Simulation summary

α-tin(II) oxide, freestanding sheet, number of layers: 4
functional: PBE+D3(BJ)
mean nearest-neighbor separation: 2.243 Å
distance between the outermost atomic planes: 16.72 Å
mean layer spacing: 4.790 Å

InO8Si2V in I-4m2, neutral vacancy on the silicon sublattice (site 1 of 2), 36-atom supercell, elemental reference states
functional: DFT-PBE
E_form: 10.84 eV